Task: estimate the r2SCAN result for Al segregated at the Σ9 (114)[1-10] symmetric tilt grain boundary in fcc Rh (substituting on the most open Rh site, one solute atom per 1.23 nm²) (remark: this method missed its lab check).
Answer: segregation energy from a substitutional site in bulk Rh (negative if bound) -0.12 eV